amorphous ZrO2–Ta2O5 (94.2 mol% ZrO2, 5.8 mol% Ta2O5)
functional: r2SCAN+rVV10
remark: a learned potential made the glass; this method failed its lab check; its conductivities tend to be low
Allen-Feldman thermal conductivity (600 K): 1.17 W/(m K)

amorphous Sb35Ag15Se50
functional: r2SCAN+rVV10
remark: a learned potential made the glass; this method failed its lab check; its conductivities tend to be low
Allen-Feldman thermal conductivity (600 K): 0.185 W/(m K)

amorphous Sn14Ge23Si6Te57 (at.%)
functional: r2SCAN+rVV10
remark: a learned potential made the glass; this method failed its lab check; its conductivities tend to be low
Allen-Feldman thermal conductivity (100 K): 0.140 W/(m K)
Allen-Feldman thermal conductivity (150 K): 0.145 W/(m K)
Allen-Feldman thermal conductivity (200 K): 0.147 W/(m K)
Allen-Feldman thermal conductivity (250 K): 0.148 W/(m K)
Allen-Feldman thermal conductivity (400 K): 0.149 W/(m K)
Allen-Feldman thermal conductivity (500 K): 0.149 W/(m K)

amorphous Ta74Hf26 oxide
functional: r2SCAN+rVV10
remark: a learned potential made the glass; this method failed its lab check; its conductivities tend to be low
Allen-Feldman thermal conductivity (100 K): 0.369 W/(m K)
Allen-Feldman thermal conductivity (150 K): 0.498 W/(m K)
Allen-Feldman thermal conductivity (200 K): 0.593 W/(m K)
Allen-Feldman thermal conductivity (250 K): 0.665 W/(m K)
Allen-Feldman thermal conductivity (400 K): 0.788 W/(m K)
Allen-Feldman thermal conductivity (500 K): 0.829 W/(m K)

amorphous Hf89Al11 oxynitride with 7% N
functional: r2SCAN+rVV10
remark: a learned potential made the glass; this method failed its lab check; its conductivities tend to be low
Allen-Feldman thermal conductivity (100 K): 0.398 W/(m K)
Allen-Feldman thermal conductivity (150 K): 0.556 W/(m K)
Allen-Feldman thermal conductivity (200 K): 0.681 W/(m K)
Allen-Feldman thermal conductivity (250 K): 0.774 W/(m K)
Allen-Feldman thermal conductivity (400 K): 0.927 W/(m K)
Allen-Feldman thermal conductivity (500 K): 0.975 W/(m K)

amorphous ZnO-SnO2-In2O3 (molar ratio 66.7:27.5:5.8)
functional: r2SCAN+rVV10
remark: a learned potential made the glass; this method failed its lab check; its conductivities tend to be low
Allen-Feldman thermal conductivity (600 K): 0.890 W/(m K)

amorphous Ga22Te21Se27S30 (at.%)
functional: r2SCAN+rVV10
remark: a learned potential made the glass; this method failed its lab check; its conductivities tend to be low
Allen-Feldman thermal conductivity (100 K): 0.143 W/(m K)
Allen-Feldman thermal conductivity (150 K): 0.152 W/(m K)
Allen-Feldman thermal conductivity (200 K): 0.157 W/(m K)
Allen-Feldman thermal conductivity (250 K): 0.159 W/(m K)
Allen-Feldman thermal conductivity (400 K): 0.161 W/(m K)
Allen-Feldman thermal conductivity (500 K): 0.162 W/(m K)

amorphous Hf53La38Zr9 oxynitride with 36% N
functional: r2SCAN+rVV10
remark: a learned potential made the glass; this method failed its lab check; its conductivities tend to be low
Allen-Feldman thermal conductivity (600 K): 0.835 W/(m K)

amorphous Al2O3–Lu2O3–SiO2 (50.5 mol% Al2O3, 29.7 mol% Lu2O3, 19.8 mol% SiO2)
functional: r2SCAN+rVV10
remark: a learned potential made the glass; this method failed its lab check; its conductivities tend to be low
Allen-Feldman thermal conductivity (100 K): 0.356 W/(m K)
Allen-Feldman thermal conductivity (150 K): 0.519 W/(m K)
Allen-Feldman thermal conductivity (200 K): 0.642 W/(m K)
Allen-Feldman thermal conductivity (250 K): 0.734 W/(m K)
Allen-Feldman thermal conductivity (400 K): 0.890 W/(m K)
Allen-Feldman thermal conductivity (500 K): 0.941 W/(m K)

amorphous Si0.61Al0.24Ca0.15O1.35N0.26
functional: r2SCAN+rVV10
remark: a learned potential made the glass; this method failed its lab check; its conductivities tend to be low
Allen-Feldman thermal conductivity (100 K): 0.448 W/(m K)
Allen-Feldman thermal conductivity (150 K): 0.647 W/(m K)
Allen-Feldman thermal conductivity (200 K): 0.787 W/(m K)
Allen-Feldman thermal conductivity (250 K): 0.889 W/(m K)
Allen-Feldman thermal conductivity (400 K): 1.06 W/(m K)
Allen-Feldman thermal conductivity (500 K): 1.13 W/(m K)

amorphous Hf74Ti15Sc11 oxide
functional: r2SCAN+rVV10
remark: a learned potential made the glass; this method failed its lab check; its conductivities tend to be low
Allen-Feldman thermal conductivity (600 K): 1.03 W/(m K)

amorphous In2O3–Al2O3–SiO2 (71.6 mol% In2O3, 11.9 mol% Al2O3, 16.5 mol% SiO2)
functional: r2SCAN+rVV10
remark: a learned potential made the glass; this method failed its lab check; its conductivities tend to be low
Allen-Feldman thermal conductivity (100 K): 0.414 W/(m K)
Allen-Feldman thermal conductivity (150 K): 0.540 W/(m K)
Allen-Feldman thermal conductivity (200 K): 0.626 W/(m K)
Allen-Feldman thermal conductivity (250 K): 0.685 W/(m K)
Allen-Feldman thermal conductivity (400 K): 0.775 W/(m K)
Allen-Feldman thermal conductivity (500 K): 0.801 W/(m K)

amorphous Ge35As30S35 (at.%)
functional: r2SCAN+rVV10
remark: a learned potential made the glass; this method failed its lab check; its conductivities tend to be low
Allen-Feldman thermal conductivity (600 K): 0.231 W/(m K)

amorphous In2O3–WO3–SiO2 (65.3 mol% In2O3, 21.5 mol% WO3, 13.2 mol% SiO2)
functional: r2SCAN+rVV10
remark: a learned potential made the glass; this method failed its lab check; its conductivities tend to be low
Allen-Feldman thermal conductivity (100 K): 0.396 W/(m K)
Allen-Feldman thermal conductivity (150 K): 0.508 W/(m K)
Allen-Feldman thermal conductivity (200 K): 0.583 W/(m K)
Allen-Feldman thermal conductivity (250 K): 0.634 W/(m K)
Allen-Feldman thermal conductivity (400 K): 0.712 W/(m K)
Allen-Feldman thermal conductivity (500 K): 0.736 W/(m K)

amorphous La52Al48 oxide
functional: r2SCAN+rVV10
remark: a learned potential made the glass; this method failed its lab check; its conductivities tend to be low
Allen-Feldman thermal conductivity (100 K): 0.395 W/(m K)
Allen-Feldman thermal conductivity (150 K): 0.546 W/(m K)
Allen-Feldman thermal conductivity (200 K): 0.652 W/(m K)
Allen-Feldman thermal conductivity (250 K): 0.726 W/(m K)
Allen-Feldman thermal conductivity (400 K): 0.842 W/(m K)
Allen-Feldman thermal conductivity (500 K): 0.878 W/(m K)

amorphous In2O3–Ga2O3–GeO2 (41.7 mol% In2O3, 25 mol% Ga2O3, 33.3 mol% GeO2)
functional: r2SCAN+rVV10
remark: a learned potential made the glass; this method failed its lab check; its conductivities tend to be low
Allen-Feldman thermal conductivity (100 K): 0.431 W/(m K)
Allen-Feldman thermal conductivity (150 K): 0.563 W/(m K)
Allen-Feldman thermal conductivity (200 K): 0.652 W/(m K)
Allen-Feldman thermal conductivity (250 K): 0.713 W/(m K)
Allen-Feldman thermal conductivity (400 K): 0.808 W/(m K)
Allen-Feldman thermal conductivity (500 K): 0.837 W/(m K)